Calculated properties

amorphous HfO2 with 6.7 F atoms/nm², F atom (bonded to 4 Hf of the surface) of reacted NF3 (split into NO (with O from the slab, with no bond to the surface) and 3 × F (on Hf)), adsorbed at a surface density of 0.84 × 10¹⁴ per cm² by r2SCAN on r2SCAN+rVV10 geometries (remark: one small patch, and a learned potential made the glass; the surface is metastable, as it has a lower form; other products may be lower) -> ground-state Bader charge of F -0.80 e, Q_Bader of F (final state, incl. core-hole charge) -0.05 e, increase in the adsorbate's Bader electron population with the core hole (an overestimate of the charge transfer) 0.26
Si0.5Ge0.5(100), with OH on each dimer's Si and H on its Ge, on alternate sides of the row, F atom (bonded to Si of the surface) of reacted XeF2 (split into Xe (with no bond to the surface), F (on Ge) and F (on Si)), coverage 0.82 per nm² by r2SCAN on r2SCAN+rVV10 geometries (remark: one random arrangement of the alloy; other products may be lower) -> ground-state Bader charge of F -0.87 e, Q_Bader of F (final state, incl. core-hole charge) -0.07 e, increase in the adsorbate's Bader electron population with the core hole (an overestimate of the charge transfer) 0.17
alpha-Al2O3 (R-3c), Ca on Al's site next to F on O's site, charge 0, atom: F with 3 Al at 1.83 to 2.17 Å, 1 Ca at 2.09 Å and 1 O at 2.34 Å, part of the defect by r2SCAN -> ground-state Bader charge of F -0.91 e